Calculated properties

junction between In0.3125Ga0.6875As0.125P0.875 and In0.4375Al0.1875Ga0.375As (substrate: GaAs(001)) | HSE06 + spin-orbit coupling | conduction band offset Ec(In0.4375Al0.1875Ga0.375As) − Ec(In0.3125Ga0.6875As0.125P0.875) -0.365 eV | valence band offset Ev(In0.3125Ga0.6875As0.125P0.875) − Ev(In0.4375Al0.1875Ga0.375As) -0.403 eV | computed band gap of In0.3125Ga0.6875As0.125P0.875 1.84 eV | computed band gap of In0.4375Al0.1875Ga0.375As 1.07 eV
junction between GaN and In0.125Al0.75Ga0.125N (substrate: GaN(10−10)) | HSE06 + spin-orbit coupling | conduction band offset Ec(In0.125Al0.75Ga0.125N) − Ec(GaN) 0.390 eV | computed band gap of GaN 3.22 eV | computed band gap of In0.125Al0.75Ga0.125N 3.97 eV
In0.125Ga0.875As/Al0.8125Ga0.1875As0.5P0.5 on GaAs(001) | HSE06 + spin-orbit coupling | conduction band offset Ec(Al0.8125Ga0.1875As0.5P0.5) − Ec(In0.125Ga0.875As) 0.127 eV | valence band offset Ev(In0.125Ga0.875As) − Ev(Al0.8125Ga0.1875As0.5P0.5) 0.691 eV | computed band gap of In0.125Ga0.875As 1.09 eV | computed band gap of Al0.8125Ga0.1875As0.5P0.5 1.91 eV
junction between β-AlxIn1−xGaO3 (x = 0.75) and β-Ga2O3 (substrate: β-Al0.25Ga1.75O3(−201)) | a dielectric-dependent hybrid + spin-orbit coupling | conduction band offset Ec(β-Ga2O3) − Ec(β-Al0.75In0.25GaO3) -0.518 eV | computed band gap of β-Al0.75In0.25GaO3 5.57 eV | computed band gap of β-Ga2O3 5.12 eV
junction between ZnO and MgxZn1−xO (x = 0.1875) (substrate: GaN(0001)) | HSE06 + spin-orbit coupling | conduction band offset Ec(Mg0.1875Zn0.8125O) − Ec(ZnO) 0.248 eV | computed band gap of ZnO 2.46 eV | computed band gap of Mg0.1875Zn0.8125O 2.84 eV
Ge/Si0.375Ge0.625 on Ge(001) | HSE06 + spin-orbit coupling | conduction band offset Ec(Si0.375Ge0.625) − Ec(Ge) -0.217 eV | valence band offset Ev(Ge) − Ev(Si0.375Ge0.625) 0.220 eV | computed band gap of Ge 0.716 eV | computed band gap of Si0.375Ge0.625 0.719 eV
junction between GaAs1−xSbx (x = 0.625) and GaSb (substrate: GaAs0.1875Sb0.8125(001)) | HSE06 + spin-orbit coupling | conduction band offset Ec(GaSb) − Ec(GaAs0.375Sb0.625) 0.399 eV | valence band offset Ev(GaAs0.375Sb0.625) − Ev(GaSb) -0.192 eV | computed band gap of GaAs0.375Sb0.625 0.456 eV | computed band gap of GaSb 0.662 eV
junction between In0.5Ga0.5As0.3125P0.6875 and In0.1875Al0.0625Ga0.75P (substrate: GaAs(110)) | HSE06 + spin-orbit coupling | conduction band offset Ec(In0.1875Al0.0625Ga0.75P) − Ec(In0.5Ga0.5As0.3125P0.6875) 0.209 eV | valence band offset Ev(In0.5Ga0.5As0.3125P0.6875) − Ev(In0.1875Al0.0625Ga0.75P) 0.219 eV | computed band gap of In0.5Ga0.5As0.3125P0.6875 1.55 eV | computed band gap of In0.1875Al0.0625Ga0.75P 1.97 eV